DFT results

* zircon-type LuVO4 in I41/amd, Si on V's site: r²SCAN with HSE06 band edges (remark: further charges may be stable) unpaired-electron count n_unp at a net charge of 0 1, unpaired-electron count n_unp at a net charge of -1 0.00
* Cu₂GaAlSe₂S₂ in C2, vacancy on the sulfur sublattice (V(S)): r²SCAN with HSE06 band edges unpaired-electron count n_unp at a net charge of +2 0.00, unpaired-electron count n_unp at a net charge of 0 0.00, unpaired-electron count n_unp at a net charge of -1 1, unpaired-electron count n_unp at a net charge of -2 0.00